Calculated properties

crystal; functional; remark; result
single N-for-O substitution in an amorphous oxide with cation composition In:Ga:Zn = 2:1:2; HSE06 (relaxed in HSE06); "a learned potential made the glass; not checked against measurements, and a related check on crystals missed"; σ(ΔE_rxn) over sites for filling V_O from ½N2 (q = 0 → -1, EF = EC) 0.48 eV
single F-for-O substitution in an amorphous oxide with cation composition In:Ga:Zn = 2:1:3; HSE06 (relaxed in HSE06); "a learned potential made the glass; not checked against measurements; the sites that gave a value needn't be typical"; σ(ΔE_rxn) over sites for filling V_O from ½F2 (q = +2 → +1, EF = EC) 0.44 eV
single F-for-O substitution in an amorphous oxide with cation composition In:Ga:Zn = 2:3:1; HSE; "a learned potential made the glass; not checked against measurements"; "σ(ΔE_rxn) over sites for filling V_O from ½F2 (q = 0 → +1, EF = EC) 0.48 eV; σ(ΔE_rxn) over sites for filling V_O from ½F2 (q = +2 → +1, EF = EC) 0.49 eV"
single Cl-for-O substitution in an amorphous oxide with cation composition In:Ga:Zn = 1:3:2; HISS; "a learned potential made the glass; not checked against measurements"; "σ(ΔE_rxn) over sites for filling V_O from ½Cl2 (q = 0 → +1, EF = EC) 0.42 eV; σ(ΔE_rxn) over sites for filling V_O from ½Cl2 (q = +2 → +1, EF = EC) 0.73 eV"
substitutional Cl at the O site in amorphous InGaZnO4; DD-PBE0; "a learned potential made the glass; not checked against measurements"; "σ(ΔE_rxn) over sites for filling V_O from ½Cl2 (q = 0 → +1, EF = EC) 0.57 eV; σ(ΔE_rxn) over sites for filling V_O from ½Cl2 (q = +2 → +1, EF = EC) 0.56 eV"
F on O's site in amorphous In-Ga-Zn oxide (In:Ga:Zn = 1:3:6); HSE; "a learned potential made the glass; not checked against measurements"; "σ(ΔE_rxn) over sites for filling V_O from ½F2 (q = 0 → +1, EF = EC) 0.32 eV; σ(ΔE_rxn) over sites for filling V_O from ½F2 (q = +2 → +1, EF = EC) 0.35 eV"